Relaxed structures from a DFT study of OH adsorbed on bare amorphous HfO2

They can include metastable forms and reference structures, such as a clean host or a free molecule. Learned potentials proposed many of the starting structures, and made any amorphous part.

A slab (H7Hf28O60, net moment 1 μB), relaxed in r2SCAN+rVV10 with the first 49 atoms held:
95
Lattice="11.0452 0 0 -0.3012 10.8186 0 0 0 28" pbc="T T F"
H 3.936 6.808 5
O 4.146 7.473 5.655
H 0.503 1.544 6.021
H 2.618 3.776 6.006
O 1.034 0.885 6.479
O 1.971 3.436 6.627
H 6.892 8.544 6.691
O 1.544 9.102 6.869
O 9.528 8.735 7.066
Hf 3.057 7.979 7.209
H 4.377 10.627 7.22
O 2.018 6.307 7.3
O 4.565 9.685 7.311
O 6.901 8.257 7.61
Hf -0.088 9.996 7.559
O 10.165 4.413 7.75
Hf 2.333 1.742 7.914
O 4.261 1.958 7.916
Hf 1.026 4.792 7.981
H 6.879 6.044 7.958
O 9.872 0.572 8.287
O 6.962 5.309 8.578
O 7.571 2.533 8.751
Hf 8.725 8.243 8.782
O 1.72 0.124 8.932
Hf 5.617 9.168 9.042
O 1.548 3.061 9.13
Hf 8.717 4.309 9.109
O 3.958 7.954 9.117
Hf 5.618 2.347 9.356
O 9.403 6.454 9.389
O 10.53 9.066 9.431
O 5.564 0.263 9.567
Hf 8.797 1.012 9.78
O 7.66 9.826 9.836
O 0.983 5.385 9.872
O 5.046 4.194 9.951
O 6.887 7.56 9.973
O 9.74 2.813 10.215
Hf 6.206 5.764 10.69
O 1.466 8.172 10.661
Hf 0.733 10.249 10.7
Hf -0.152 6.857 10.828
Hf 0.517 3.438 10.92
O 7.726 4.499 10.956
O 4.279 2.079 11.061
O 6.846 1.814 11.203
Hf 3.387 7.977 11.179
O 5.192 9.052 11.168
O 9.924 0.159 11.292
O 4.14 6.124 11.341
O 0.963 1.485 11.363
O 2.824 10.202 11.481
Hf 5.102 0.273 11.618
O 10.303 5.044 11.595
Hf 3.96 3.949 11.745
Hf 7.383 8.723 11.743
O 9.418 8.073 11.855
O 2.009 4.132 12.185
O 6.761 6.898 12.413
O 6.657 10.428 12.586
Hf 7.412 3.101 12.656
O 5.723 4.453 12.661
O 0.474 9.885 12.756
O 0.505 6.83 12.884
Hf 10.714 1.022 13.007
O 10.943 3.099 13.227
O 3.061 8.17 13.245
O 8.716 1.639 13.407
O 4.443 0.295 13.499
O 3.778 2.998 13.647
Hf 10.368 5.103 13.572
O 8.381 4.692 13.681
Hf 10.252 8.568 13.797
O 7.942 8.66 13.943
Hf 2.314 10.175 13.906
O 1.502 1.186 14.05
O 6.287 2.537 14.244
Hf 1.871 3.202 14.169
Hf 7.598 6.531 14.186
Hf 1.991 6.817 14.286
Hf 7.637 10.755 14.273
O 9.677 10.439 14.446
O 3.511 5.518 14.582
O 9.595 6.764 14.618
Hf 5.076 4.313 14.769
O 0.935 5.002 14.774
O 1.038 8.495 14.918
Hf 4.927 1.125 15.264
O 6.328 5.747 15.379
O 6.581 0.131 15.651
O 3.056 10.778 15.673
O 2.428 2.869 16.15
O 4.66 2.939 16.262
H 2.446 1.945 16.451

A slab (H7Hf28O60, net moment 1 μB), relaxed in r2SCAN+rVV10 with the first 49 atoms held:
95
Lattice="11.0452 0 0 -0.3012 10.8186 0 0 0 28" pbc="T T F"
H 3.936 6.808 5
O 4.146 7.473 5.655
H 0.503 1.544 6.021
H 2.618 3.776 6.006
O 1.034 0.885 6.479
O 1.971 3.436 6.627
H 6.892 8.544 6.691
O 1.544 9.102 6.869
O 9.528 8.735 7.066
Hf 3.057 7.979 7.209
H 4.377 10.627 7.22
O 2.018 6.307 7.3
O 4.565 9.685 7.311
O 6.901 8.257 7.61
Hf -0.088 9.996 7.559
O 10.165 4.413 7.75
Hf 2.333 1.742 7.914
O 4.261 1.958 7.916
Hf 1.026 4.792 7.981
H 6.879 6.044 7.958
O 9.872 0.572 8.287
O 6.962 5.309 8.578
O 7.571 2.533 8.751
Hf 8.725 8.243 8.782
O 1.72 0.124 8.932
Hf 5.617 9.168 9.042
O 1.548 3.061 9.13
Hf 8.717 4.309 9.109
O 3.958 7.954 9.117
Hf 5.618 2.347 9.356
O 9.403 6.454 9.389
O 10.53 9.066 9.431
O 5.564 0.263 9.567
Hf 8.797 1.012 9.78
O 7.66 9.826 9.836
O 0.983 5.385 9.872
O 5.046 4.194 9.951
O 6.887 7.56 9.973
O 9.74 2.813 10.215
Hf 6.206 5.764 10.69
O 1.466 8.172 10.661
Hf 0.733 10.249 10.7
Hf -0.152 6.857 10.828
Hf 0.517 3.438 10.92
O 7.726 4.499 10.956
O 4.279 2.079 11.061
O 6.846 1.814 11.203
Hf 3.387 7.977 11.179
O 5.192 9.052 11.168
O 10.105 0.3 11.255
O 4.163 6.128 11.326
O 0.9 1.43 11.397
O 2.806 10.209 11.456
Hf 5.114 0.29 11.639
O 10.329 5.021 11.596
Hf 4.025 3.959 11.771
O 9.399 8.149 11.809
Hf 7.351 8.682 11.779
O 2.033 4.009 12.125
O 6.752 6.856 12.425
O 6.714 10.451 12.548
O 5.782 4.403 12.64
Hf 7.461 3.09 12.658
O 0.464 9.958 12.767
O 0.433 6.845 12.909
Hf 10.785 1.03 13.211
O -0.039 3.124 13.218
O 3.064 8.129 13.248
O 8.775 1.623 13.427
O 4.478 0.153 13.511
O 3.824 2.788 13.537
Hf 10.398 5.154 13.603
O 8.409 4.692 13.681
Hf 10.282 8.523 13.812
Hf 2.317 10.059 13.924
O 7.875 8.637 13.951
Hf 1.979 3.318 14.057
O 1.546 1.277 14.171
O 6.327 2.473 14.213
O 3.41 5.135 14.174
Hf 7.55 6.487 14.22
Hf 7.614 10.737 14.291
Hf 2.155 6.774 14.506
O 9.659 10.412 14.483
O 9.551 6.763 14.659
Hf 5.093 4.115 14.767
O 0.953 4.975 14.835
O 0.984 8.556 14.84
Hf 4.856 1.04 15.291
O 6.253 5.657 15.352
O 6.583 0.121 15.676
O 3.064 10.601 15.677
O 4.405 2.837 16.095
O 2.965 7.137 16.21
H 2.887 7.936 16.738

A slab (H7Hf28O60, net moment 1 μB), relaxed in r2SCAN+rVV10 with the first 49 atoms held:
95
Lattice="11.0452 0 0 -0.3012 10.8186 0 0 0 28" pbc="T T F"
H 3.936 6.808 5
O 4.146 7.473 5.655
H 0.503 1.544 6.021
H 2.618 3.776 6.006
O 1.034 0.885 6.479
O 1.971 3.436 6.627
H 6.892 8.544 6.691
O 1.544 9.102 6.869
O 9.528 8.735 7.066
Hf 3.057 7.979 7.209
H 4.377 10.627 7.22
O 2.018 6.307 7.3
O 4.565 9.685 7.311
O 6.901 8.257 7.61
Hf -0.088 9.996 7.559
O 10.165 4.413 7.75
Hf 2.333 1.742 7.914
O 4.261 1.958 7.916
Hf 1.026 4.792 7.981
H 6.879 6.044 7.958
O 9.872 0.572 8.287
O 6.962 5.309 8.578
O 7.571 2.533 8.751
Hf 8.725 8.243 8.782
O 1.72 0.124 8.932
Hf 5.617 9.168 9.042
O 1.548 3.061 9.13
Hf 8.717 4.309 9.109
O 3.958 7.954 9.117
Hf 5.618 2.347 9.356
O 9.403 6.454 9.389
O 10.53 9.066 9.431
O 5.564 0.263 9.567
Hf 8.797 1.012 9.78
O 7.66 9.826 9.836
O 0.983 5.385 9.872
O 5.046 4.194 9.951
O 6.887 7.56 9.973
O 9.74 2.813 10.215
Hf 6.206 5.764 10.69
O 1.466 8.172 10.661
Hf 0.733 10.249 10.7
Hf -0.152 6.857 10.828
Hf 0.517 3.438 10.92
O 7.726 4.499 10.956
O 4.279 2.079 11.061
O 6.846 1.814 11.203
Hf 3.387 7.977 11.179
O 5.192 9.052 11.168
O 9.932 0.163 11.289
O 4.139 6.122 11.325
O 0.975 1.486 11.378
O 2.831 10.197 11.487
Hf 5.091 0.278 11.642
O 10.299 5.043 11.598
Hf 3.977 3.984 11.714
Hf 7.38 8.719 11.748
O 9.422 8.069 11.857
O 2.011 4.129 12.189
O 6.752 6.888 12.405
O 6.652 10.425 12.583
Hf 7.392 3.072 12.663
O 5.713 4.442 12.677
O 0.473 9.875 12.765
O 0.509 6.794 12.89
Hf 10.709 1.005 13.021
O 10.927 3.088 13.198
O 3.058 8.154 13.245
O 8.71 1.627 13.43
O 4.436 0.289 13.54
O 3.781 2.926 13.516
Hf 10.347 5.083 13.579
O 8.363 4.668 13.694
Hf 10.249 8.548 13.807
O 7.917 8.638 13.942
Hf 2.321 10.153 13.932
O 1.491 1.186 14.091
O 6.194 2.431 14.139
Hf 1.879 3.208 14.089
Hf 7.553 6.5 14.185
Hf 2.007 6.781 14.271
Hf 7.611 10.738 14.283
O 9.659 10.413 14.448
O 3.506 5.456 14.505
O 9.566 6.742 14.613
Hf 5.062 4.186 14.816
O 0.925 4.936 14.799
O 1.029 8.447 14.922
O 6.246 5.715 15.341
Hf 4.893 1.087 15.353
O 3.357 2.844 15.546
O 6.557 0.065 15.662
O 3.104 10.632 15.702
O 5.624 2.914 16.501
H 5.211 3.118 17.347
